crystal & case & method & remark & ⁶⁹Ga isotropic hyperfine coupling constant [MHz] & smallest-magnitude principal component of the ⁶⁹Ga HFC tensor [MHz] & ⁶⁹Ga hyperfine coupling A$_{yy}$ (intermediate-magnitude principal value) [MHz] & ⁶⁹Ga hyperfine coupling A$_{zz}$ (largest-magnitude principal value) [MHz] \\
\hline
underdense amorphous InGaZnO$_{4}$ of density 4.75 g/cm³ & Ga atom (neighbours O at 1.82, 1.83 and 1.90 Å; nearest metal In at 2.99 Å; 1.85 Å from the defect) at an O vacancy (charge +1; the missing O was bonded to 1 In and 1 Ga; nearest metals Ga at 1.9 Å, In at 1.9 Å, In at 3.2 Å, Zn at 3.5 Å and Zn at 3.9 Å) & DFT (r2SCAN) & not checked against measurements; a learned potential made the glass; this method's Ga and In couplings were 30 to 70% too small in two measured radicals; the isotropic part lacks core polarization; this form is never the stable one in HSE06 & 994 & 940 & 942 & 1100 \\
non-crystalline Ga-Zn oxide of metal composition Ga:Zn = 1:1 & Ga atom (neighbours O at 1.82, 1.88 and 1.89 Å; nearest metal Zn at 3.16 Å; 1.81 Å from the defect) with the most spin in its sphere at an O vacancy (charge +1; the missing O was bonded to 2 Ga and 1 Zn; nearest metals Ga at 1.8 Å, Zn at 2.1 Å, Ga at 2.6 Å, Zn at 3.2 Å and Ga at 3.5 Å) & HSE06 on r2SCAN geometries & not checked against measurements; a learned potential made the glass; this method's Ga and In couplings were 30 to 70% too small in two measured radicals; the isotropic part lacks core polarization; this form is never the stable one in HSE06 & 2322 & 2245 & 2246 & 2476 \\